[PBEsol on HSE06 geometries] wurtzite AlN (P63mc), K on Al's site, charge -1, spin 1/2, about Cs symmetry, nucleus: Al with 4 N at 1.86 to 1.89 Å, 1.88 Å from the atom with the most spin, mean of 2 alike: quadrupole coupling constant C_Q(²⁷Al) = -4.39 MHz, net unpaired spin inside the atomic Voronoi polyhedron = -0.002 electrons
[a mean-field microkinetic model on rev-vdW-DF2 (worse than guessing on published processes)] thermal ALD of MoSi2 on Si-terminated hexagonal MoSi2(10-11) from Mo(C6H6)2, then Si2Cl6, then H2, doses: 10 Pa for 2 s then 100 Pa for 10 s then 100 Pa for 10 s, with 5 s purges (remark: this model missed its lab check; the model has no sink for the precursor's carbon, so any that stays limits growth; some by-products' volatility is assumed; no growth of MoSi2, with solid C favoured; that may be false, as this functional puts deposition too far uphill; not yet steady): net growth per cycle of molybdenum at a deposition temperature of 300 °C = 0.011 atoms/nm², net growth per cycle of silicon at a deposition temperature of 300 °C = 0.021 atoms/nm²